r²SCAN run on B1 magnesium monosulfide, sheared by +5.4% between the [001] and [110] axes finished: me* = 0.36 m₀
DFT-LDA run on Ruddlesden–Popper Li2SrNb2O7 in #139, +1.5% uniaxial deformation along [001], cell otherwise fixed finished: me* = 0.40 m₀
GGA-PBE run on Ge7Si3 in R3m, at 0.5 GPa (remark: doubtful) finished: me* = 0.13 m₀
DFT-LDA run on ScAlO3 (scandium orthoaluminate) in #8 (remark: doubtful: the differences between the cells may be largely numerical noise or rounding) finished: me* = 1.59 m₀
r²SCAN run on LuYAl2O6 in P4/mmm finished: me* = 0.47 m₀
GGA-PBE run on CsRbZrF6 in #164 (remark: doubtful: the result may have an error that comes from the set-up or the analysis) finished: me* = 4.51 m₀
DFT-LDA run on Tl3AsS3 in #160, -1% (11-20) biaxial strain finished: me* = 0.29 m₀
DFT-LDA run on In4AlGaSe3S3 in #8, at p = 1.5 GPa finished: me* = 0.28 m₀
WC run on WSSe, two-dimensional crystal, ε = +4% along the shortest lattice translation, zero transverse strain finished: me* = 0.28 m₀
PBE+D3 run on Cd3HgS3Se in #6, +3% uniaxial deformation along [001], cell otherwise fixed finished: me* = 0.07 m₀
LAK run on LiLu4AlS8 in #216 finished: me* = 0.44 m₀
rev-vdW-DF2 run on ordered In0.25Ga0.75S in #156 finished: me* = 0.17 m₀
vdW-DF-cx run on Li2ZrWO6 in #146, -1% (0001) biaxial strain (remark: doubtful: the result may have an error that comes from the set-up or the analysis) finished: me* = 1.15 m₀
DFT-LDA run on Mg4SnSiO8 in #156 finished: me* = 0.42 m₀
GGA-PBE run on Tl3AsSe2S in Cm, +1.6% uniaxial strain along [001] finished: me* = 0.34 m₀
GGA-PBE run on SnHf2N4 in #74 finished: me* = 0.30 m₀
GGA-PBE run on PbTi2SnO6 in #123, at p = 3 GPa (remark: doubtful) finished: me* = 0.67 m₀
GGA-PBEsol run on Y2CdS4 thiospinel, at p = 1.5 GPa finished: me* = 0.22 m₀
BLYP run on SnSiO4 in I41md finished: me* = 0.31 m₀
GGA-PBEsol run on PbBiFeTiO6 in #44 finished: me* = 1.44 m₀
WC run on ordered In0.25Al0.75P in #160, +1.5% biaxial strain in (10-10), no Poisson relaxation (remark: doubtful) finished: me* = 0.34 m₀
GGA-PBEsol run on double perovskite cesium sodium indium chloride, -1.6% (001) biaxial strain finished: me* = 0.42 m₀
GGA-PBE run on Pb2Zn2STe3 in #6 finished: me* = 0.14 m₀
GGA-PBE run on BaSrTi2O6 (BST 50/50) in #123, -1% (110) biaxial strain finished: me* = 0.58 m₀